Q: What does r2SCAN meta-GGA give for L10 FePd (space group P4/mmm) (face: (0 0 1))?
A: The contribution of {001} to the surface area of the equilibrium crystal shape (ECS) is 7 %.

Task: estimate the G0W0 from r2SCAN result for monoclinic barium selenite (BaSeO₃) (space group P2₁/m, No. 11).
Answer: computed minimum direct gap minus fundamental gap from G0W0, excluding exciton binding 0.00 eV